Q: What does LDA give for Al4SbAs3 (P2_1) (remark: doubtful: it includes the strain energy of another functional's geometry)?
A: The formation energy referenced to the Pa-3 phases of AlAs and AlSb is 17.37 meV atom⁻¹.